clean RuAl(110), surface Ru atom (bonded to 6 Al and 4 Ru, and to S of the adsorbate; 0.2 Å above the adsorbate-free surface's top heavy atom) beside reacted SF6 (split into F3S (on Ru), 2 × F (on Al and Ru) and F (on Al)), coverage 1.00 × 10¹⁴ cm⁻² by PBEsol ΔSCF on r2SCAN+rVV10 geometries (remark: its lab check passed, but had no case like this; other products may be lower) => Ru 3d5/2 core-level shift with respect to the substrate line 0.75 eV